DFT results

Q: What does transition-state theory on r2SCAN+rVV10 (no better than guessing on published processes) give for the initial uptake of bis(ethylbenzene)molybdenum with no inhibitor on pair of bare Mo(110) and, as its reference, amorphous Ta2O5 with 4.7 OH/nm² (precursor partial pressure 10 Pa) (remark: this method missed its lab check on sticking probabilities; first steps on ideal surfaces, not a film's selectivity; one patch of a glass that a learned potential made; the limits are for a further step that takes 1 s or no time; the slab has a lower form; this approach missed its lab check on selectivity; uptake on Mo(110) may be too high; uptake on Ta2O5 may be too low)?
A: The lower limit of log10 of the uptake rate on Mo(110) over that on Ta2O5 (150 °C) is 0.0, the lower limit of log10 of the uptake rate on Mo(110) over that on Ta2O5 (250 °C) is 5.6, the lower limit of log10 of the uptake rate on Mo(110) over that on Ta2O5 (350 °C) is 5.6, the upper limit of log10 of the uptake rate on Mo(110) over that on Ta2O5 (150 °C) is 10.5, the upper limit of log10 of the uptake rate on Mo(110) over that on Ta2O5 (250 °C) is 12.2 and the upper limit of log10 of the uptake rate on Mo(110) over that on Ta2O5 (350 °C) is 13.3.